Computed values

With harmonic transition-state theory on r²SCAN+rVV10//rev-vdW-DF2, we obtain for the elementary step HCOOH* → HCOO* + H* on the Ru(0001) surface precovered by 3.1 Me-amd nm⁻² (1.59 nm² cell, Me-amd: N,N'-dimethylacetamidinate) (remark: the same calculation in rev-vdW-DF2 missed its lab check on clean surfaces' barriers; any barrier to entering the layer is left out) a log10 of the reactive sticking probability at 300 °C, assuming no blocking by the layer of 0.0.